Simulation summary

Calculations on Ag2CdGeSe3Te (Cm, #8) with r2SCAN+rVV10 yield a bulk modulus of 47 GPa.
With r²SCAN, we obtain for Ir6O (P-3m1, #164) a bulk modulus of 321 GPa.
With r²SCAN, we obtain for Ba2GaHfO5F (I4mm) a bulk modulus of 143 GPa.
With r²SCAN, we obtain for Co2MgSc2 (P4/mbm, #127) a bulk modulus of 77 GPa.